Computed values

We ran PBEsol on a (001) film of Al5Ni2 (ca. 10 Å thick, outermost aluminum exchanged for titanium) and found that its workfunction is 3.93 eV.
When Pd2Co3Fe (11-20) (#156) (7.8 Å thick film) is calculated with HSE06, the workfunction is 4.25 eV.
We ran BEEF-vdW on the (010) surface of W2Mo2Co (Cm) (9.4 Å film) and found that its workfunction is 4.20 eV.
We ran r2SCAN+SOC on HfAsP (1 0 0) (#129) (10.7 Å thick film) and found that its workfunction is 4.44 eV.